formula  symmetry  case  method  result
WNb2Mo3  Amm2  -  HSE06  DOS within ~0.2 eV of E_F 0.400 states/eV per atom
Y3HfZn4  P4/mmm  -  r2SCAN  DOS within ~0.2 eV of E_F 0.790 states/eV per atom
Lu3LiAl2  P4/mmm  -  HSE06  DOS within ~0.2 eV of E_F 0.372 states/eV per atom
SnPb5Si2  Amm2  -  r2SCAN+SOC  DOS within ~0.2 eV of E_F 0.129 states/eV per atom
Co2Ni4In2BC  I4/mmm  -  PBEsol+SOC  DOS within ~0.2 eV of E_F 0.670 states/eV per atom; maximum atom-resolved spin moment 0.515 μB; largest single-atom μ_orb (magnitude) 0.043 μB
Y3PS2  Immm  -  HSE06  DOS within ~0.2 eV of E_F 0.302 states/eV per atom; G_VRH 63.05 GPa; Young's modulus E in the Hill approximation 155.1 GPa; Poisson's ratio (Voigt–Reuss–Hill average) 0.230; polycrystalline P-wave velocity 6.210 km/s; polycrystalline transverse sound velocity 3.678 km/s
Rh5Ni  P4/mmm  +2% uniaxial strain parallel to [001]  r2SCAN  DOS within ~0.2 eV of E_F 1.390 states/eV per atom; strain energy per atom 4.339 meV atom⁻¹; uniaxial normal stress (compression negative) 5.051 GPa
HfC2  P6/mmm  on the lattice of HfB2  HSE06  DOS within ~0.2 eV of E_F 0.268 states/eV per atom; average Fermi velocity 9.658 10⁵ m/s
HfZrCTe  P63mc  -  PBEsol  DOS within ~0.2 eV of E_F 0.233 states/eV per atom; G_VRH 103.8 GPa; Young's modulus E in the Hill approximation 253.8 GPa; elastic stiffness coefficient c11 268.0 GPa; elastic stiffness coefficient c12 79.71 GPa; elastic stiffness coefficient c13 97.34 GPa
CaAuZn2Ge  I4mm  -  PBEsol  DOS within ~0.2 eV of E_F 0.333 states/eV per atom; G_VRH 29.57 GPa; Young's modulus E in the Hill approximation 78.89 GPa; elastic stiffness coefficient c11 122.2 GPa; elastic stiffness coefficient c12 35.13 GPa; elastic stiffness coefficient c13 69.50 GPa
NbRuIrCo  Pmmm  at 4.5 GPa  PBEsol  DOS within ~0.2 eV of E_F 0.823 states/eV per atom; average Fermi velocity 4.200 10⁵ m/s
Ir2NiGa  P4/mmm  -  r2SCAN  DOS within ~0.2 eV of E_F 0.739 states/eV per atom; average Fermi velocity 3.469 10⁵ m/s; G_VRH 98.14 GPa; Young's modulus E in the Hill approximation 263.0 GPa; elastic stiffness coefficient c11 462.6 GPa; elastic stiffness coefficient c12 117.7 GPa
CuGaSn  F-43m  -  HSE06  DOS within ~0.2 eV of E_F 0.301 states/eV per atom; average Fermi velocity 13.50 10⁵ m/s
LuNi2Si2  I4/mmm  +1% uniaxial strain parallel to [100]  LDA  DOS within ~0.2 eV of E_F 0.588 states/eV per atom
SrRu2GeAs  I4mm  -  HSE06  DOS within ~0.2 eV of E_F 0.361 states/eV per atom; G_VRH 66.20 GPa; Young's modulus E in the Hill approximation 158.8 GPa; elastic stiffness coefficient c11 225.6 GPa; elastic stiffness coefficient c12 67.18 GPa; elastic stiffness coefficient c13 43.27 GPa
MnAl3  Pm-3m  at 12 GPa  PBEsol  DOS within ~0.2 eV of E_F 0.450 states/eV per atom; average Fermi velocity 4.624 10⁵ m/s; spin polarization ratio near the Fermi energy -31.77 %; maximum atom-resolved spin moment 1.782 μB